Formula & Symmetry & Theory & Surface energy [J/m²] \\
\hline
(10$\bar{1}$2) Rh$_{7}$B$_{3}$ surface & P6$_{3}$mc & r2SCAN meta-GGA & 2.24 \\